DFT results

At the HSE06 level, the (001) surface of barium gallium selenide (BaGa$_{2}$Se$_{4}$) (Cccm) (terminated by a half layer of Ba, with Se beneath, from the bulk band edges) shows an E$_{vac}$ − E$_{CBM}$ of 1.77 eV. According to r²SCAN+rVV10 with HSE06 band edges, K$_{Na}$ in potassium sodium gallium antimonide (K$_{6}$Na$_{3}$GaSb$_{4}$) (P6$_{3}$/mmc) has a number of singly occupied orbitals in the +1 charge state of 1 and a number of singly occupied orbitals in the 0 charge state of 0.00. At the r2SCAN level, the (100) surface of ErCu4Al8 (I4/mmm) (ending in ErAl4 over Al) shows a work function Φ of 4.03 eV. According to HSE06, YCuZnAs2 (11-20) (No. 156) (YCuZnAs2 termination above YCuZnAs2, from the bulk band edges) has an E$_{vac}$ − E$_{CBM}$ of 3.53 eV. At the r2SCAN level, the (101) surface of lanthanum gold silicide (LaAu$_{2}$Si$_{2}$) (I4/mmm) (terminated by a half layer of La, with Au beneath) shows a surface energy γ of 1.13 J/m². At the HSE06 level, Ge$_{As}$ in zinc-blende aluminum arsenide shows an E$_{ZPL}$ (electron capture, initial charge 0) of 1.58 eV, a Franck-Condon shift d$_{FC}$ for capture of an electron by a center of charge 0 of 0.33 eV, a ⟨ħω⟩ (e⁻ capture, initial q = 0) of 40 meV, a lower-bound Huang-Rhys factor for capture of an electron by the defect with charge 0 of 8.5, a classical nonradiative multiphonon (NMP) barrier for electron capture in charge state 0 of 1.15 eV and a free-to-bound emission peak (radiative electron capture, initial q = 0) of 1.24 eV. At the HSE06 level, the (100) surface of Sr$_{2}$CeO$_{4}$ (distrontium cerate) (Pbam) (O-terminated, with O and Sr beneath, from the bulk band edges) shows an E$_{vac}$ − E$_{CBM}$ of 1.97 eV. At the r2SCAN level, the orthorhombic perovskite calcium hafnate (100) surface (terminated by 2 O, with CaO beneath, from the bulk band edges) shows an ionization energy of 6.78 eV. According to r2SCAN, a random alloy of CuAgO (Pn-3m) (remark: The cell didn't keep the structure that is given, since it was strained by 7%, so its values are those of a distorted form) has a heat of mixing of -14.9 meV per atom, a ΔH$_{mix}$/[x(1 − x)] of -0.089 eV per shared site, a crystallographic density D$_{x}$ of 6.84 g/cm3 and an excess volume relative to Vegard's law of 0.6 %. According to HSE06, As on Si's site next to Si on C's site in 4H-SiC (P63mc) (remark: As_Si–Si_C(+1) can rearrange into a lower defect; As_Si–Si_C can rearrange into a lower defect) has an association energy (Fermi energy at the valence band edge, positive = bound) of 0.35 eV, an association energy (Fermi energy at mid-gap, positive = bound) of 0.65 eV and an association energy (neutral pair from neutral constituents, positive = bound) of 0.65 eV. At the r²SCAN with HSE06 band edges level, Bi$_{Ga}$ in zinc-blende gallium arsenide (F$\bar{4}$3m) (remark: further charges may be stable) shows a trap level E$_{t}$ − E$_{v}$ (2+/1+) of 0.22 eV, a trap depth E$_{c}$ − E$_{t}$ (2+/1+) of 1.13 eV, a trap level E$_{t}$ − E$_{v}$ (1+/0) of 0.74 eV and a trap depth E$_{c}$ − E$_{t}$ (1+/0) of 0.61 eV. According to HSE06, Mg$_{Os}$ in lithium magnesium osmium hydride (LiMg$_{4}$Os$_{2}$H$_{13}$) (P6$_{3}$/mmc) has a trap level E$_{t}$ − E$_{v}$ (2+/0) of 2.46 eV and a trap depth E$_{c}$ − E$_{t}$ (2+/0) of 2.13 eV. At the r2SCAN level, a dilute solid solution of copper in Pt$_{2}$Si (diplatinum silicide) (I4/mmm) (remark: it replaces Si) shows a solution energy at the solubility limit of 0.08 eV and a volume difference relative to the pure host of 0.2 Å³ per solute atom. According to HSE06, a nearest-neighbor Si$_{Al}$–H$_{i}$ pair in θ-aluminum oxide (C2/m) has an association energy (Fermi energy at the valence band edge, positive = bound) of -0.44 eV, an association energy (Fermi energy at mid-gap, positive = bound) of -0.44 eV, an association energy (Fermi energy at the conduction band edge, positive = bound) of 0.27 eV and an association energy (neutral pair from neutral constituents, positive = bound) of 4.01 eV. According to r2SCAN, Va$_{Nb}^{×}$ in corundum-type Nb$_{2}$Mg$_{4}$O$_{9}$ (Nb-rich) has a formation energy before geometry optimization of 18.50 eV and a change in total magnetic moment of 1 Bohr magnetons. At the r2SCAN level, the (100) surface of Sr3CaIr2O9 (P21/c) (ending in half a plane of Ca over O and Sr) shows a work function Φ of 2.06 eV. At the r²SCAN with HSE06 band edges level, Zn on K's site in K2Zn(H2P2O7)2·2H2O (P-1) (in the growth that favours it most) shows an E$_{form}$ (E$_{F}$ at midgap) of 2.36 eV. According to r²SCAN with HSE06 band edges, S vacancy in Ta2Ni3S8 (Pbam) (site 4h at 0.08 0.36 0.5) (remark: further charges may be stable) has a number of singly occupied orbitals in the +1 charge state of 1. At the r2SCAN level, Va$_{Hf}^{×}$ in ordered Hf$_{0.5}$Zr$_{0.5}$Au (P4mm) (Hf-rich) shows a formation energy before geometry optimization of 3.53 eV. According to r2SCAN, the (10$\bar{1}$) surface of silver mercury vanadium oxide (AgHgVO$_{4}$) (C2) (O-terminated, with O beneath, from the bulk band edges) has an E$_{vac}$ − E$_{CBM}$ of 5.04 eV. At the r2SCAN level, the (103) surface of barium molybdenum oxide (Ba$_{4}$Mo$_{3}$O$_{10}$) (I4/mmm) (O-terminated, with MoO and Ba beneath) shows a work function Φ of 2.35 eV. At the HSE06 level, the ordered Mg$_{0.5}$Hg$_{0.5}$S (11$\bar{2}$0) surface (R3m) (MgHgS$_{2}$-terminated, with MgHgS$_{2}$ beneath, from the bulk band edges) shows an ionization energy of 6.31 eV. At the r2SCAN level, the (110) surface of ScF3 (Pm-3m) (ending in half a plane of F over ScF) shows a shift of the outer F atoms toward the vacuum, relative to the slab midplane of 0.33 Å. According to r²SCAN with HSE06 band edges, interstitial H in InVO4 (Cmcm) (in the growth that favours it most) has an E$_{form}$ (E$_{F}$ at midgap) of 0.03 eV.